According to r²SCAN, intermetallic ZrZn2Ga in P4/mmm has a mean Bader basin volume (Zr) of 14.8 Å³, a mean Bader basin volume (Zn) of 16.2 Å³ and a mean Bader basin volume (Ga) of 18.4 Å³.
At the r²SCAN level, La2NiZrS5 in Cmc21 shows a states at the Fermi level per eV per atom of its element (La 5d) of 0.016, a states at the Fermi level per eV per atom of its element (La 4f) of 0.010, a states at the Fermi level per eV per atom of its element (Ni 3d) of 0.24, a states at the Fermi level per eV per atom of its element (Zr 4d) of 0.083 and a states at the Fermi level per eV per atom of its element (S 3p) of 0.023.
At the r²SCAN level, PbZr3O7 (lead zirconium oxide) in P21/m shows a mean Bader charge (Pb) of 1.39 e, a mean Bader charge (Zr) of 2.66 e and a mean Bader charge (O) of -1.34 e.
According to r²SCAN, Sc2Hf3NbN6 (scandium hafnium niobium nitride) in C2/m has an electrons per atom (filled shells, Sc 3d) of 1.6, a band centre from the Fermi level (filled shells, Sc 3d) of -4.29 eV, an electrons per atom (filled shells, Hf 5d) of 2.3, a band centre from the Fermi level (filled shells, Hf 5d) of -4.92 eV, an electrons per atom (filled shells, Nb 4d) of 3.7 and a band centre from the Fermi level (filled shells, Nb 4d) of -3.28 eV.
At the r²SCAN level, CaPdSi (calcium palladium silicide) in P21/c shows a states at the Fermi level of 0.37 per eV per atom.
At the HSE06 level, C12H18Br4 in Cc shows a computed band gap of 5.36 eV.
According to r2SCAN+rVV10, Ruddlesden-Popper Ba3Zr2S7 in I4/mmm has an energy of formation of -2.21 eV/atom.
According to r²SCAN, ordered LiMg0.5Zn0.5PdGa in P-4m2 has a field gradient Vzz (Li) of -0.03 ×10²¹ V/m², a field gradient Vzz (Mg) of -0.17 ×10²¹ V/m², a field gradient's asymmetry (Mg) of 0.00, a quadrupole coupling size (Mg) of 0.804 MHz, a highest NQR line (Mg) of 0.241 MHz and a field gradient Vzz (Pd) of -0.64 ×10²¹ V/m².
At the r²SCAN level, CoNi3Ir2 in Fddd shows a net moment of 0.88 μB/atom.
According to r2SCAN+U, Rb2UBrCl6 in P1 has a volume of 41.0 Å³/atom.
According to r²SCAN, intermetallic Zr2V3W in R-3m has a permittivity at 633 nm (ε1) of 3.5 and a permittivity at 633 nm (ε2) of 35.
According to r²SCAN, ordered Sc2Mg0.5Zn0.5Rh in R-3m has a field gradient Vzz (Mg) of -0.37 ×10²¹ V/m², a field gradient's asymmetry (Mg) of 0.00, a quadrupole coupling size (Mg) of 1.79 MHz, a highest NQR line (Mg) of 0.536 MHz, a field gradient Vzz (Rh) of -0.81 ×10²¹ V/m² and a field gradient's asymmetry (Rh) of 0.00.
At the r2SCAN+rVV10 level, La2H2I3Cl in P3m1 shows a field gradient Vzz (Cl) of -0.57 ×10²¹ V/m², a field gradient's asymmetry (Cl) of 0.00, a quadrupole coupling size (Cl) of 1.14 MHz and a highest NQR line (Cl) of 0.568 MHz.
According to r2SCAN+rVV10, Cs2KUTe4 (cesium potassium uranium telluride) in P2/m has an electron mass (along b) of 1.2 m_e and an electron mass (at 12° from [101]) of 31 m_e.
At the r²SCAN level, YMg2 in Pnma shows an interband ε2 (0.5 eV) of 61, an interband ε2 (0.75 eV) of 41, an interband ε2 (1 eV) of 37, an interband ε2 (1.25 eV) of 27, an interband ε2 (1.5 eV) of 20 and an interband ε2 (2 eV) of 17.
At the r²SCAN level, intermetallic Sr2IrCu3Sn4 in P-4m2 shows a states at the Fermi level of 0.46 per eV per atom.